1. reduced-density amorphous InGaZnO4 (ρ = 5.53 g cm⁻³), Ga atom (bonded to 4 O at 1.81 to 1.90 Å), defect-free, quenched sample 6: HSE06 on r2SCAN geometries (remark: such values missed their lab check; a learned potential made the glass; the sign means little, as η is near 1) C_Q(⁷¹Ga) 21.0 MHz